HSE06@PBE run on berndtite (tin(IV) sulfide) (space group #164) finished: calculated band gap = 2.0 eV [experimental value: band gap 2.2 eV (298 K, direct)]
HSE06@PBE run on wolframite indium tantalate finished: calculated band gap = 5.4 eV
DFT-LDA run on monoclinic ordered Hf0.75Zr0.25N (space group #12), (010)-oriented surface, film thickness 4.8 Å finished: calculated band gap = 0.0 eV
HSE06+D3(BJ) run on AlN (aluminum nitride) finished: calculated band gap = 5.4 eV [experimental value: band gap 6.28 eV (hexagonal, 0 K)]